DFT results

Ta2V2GeSi in P4mm by PET-MAD-S 1.6 (machine-learned potential) => elastic constant C44 106.0 GPa, Poisson's ratio (Hill average) 0.329
silver calcium tin selenide Ag2CaSnSe4 in I-42m by SevenNet-l3i5 (machine-learned potential) => elastic constant C44 9.61 GPa, Poisson's ratio (Hill average) 0.419, longitudinal speed of sound in a polycrystal 3.023 km/s, transverse speed of sound in a polycrystal 1.130 km/s, elastic Debye temperature 122.5 K
indium aluminum nitride In4AlN5 in I-4m2 by PET-OMat-S (machine-learned potential) => elastic constant C44 86.79 GPa, Poisson's ratio (Hill average) 0.293, Vickers hardness (empirical estimate) 9.428 GPa, longitudinal speed of sound in a polycrystal 5.856 km/s, transverse speed of sound in a polycrystal 3.167 km/s, elastic Debye temperature 428.2 K
MgGeS2 in R-3m by PET-OMat-S (machine-learned potential) => elastic constant C44 49.13 GPa, Poisson's ratio (Hill average) 0.234, longitudinal speed of sound in a polycrystal 5.969 km/s, transverse speed of sound in a polycrystal 3.517 km/s, elastic Debye temperature 433.0 K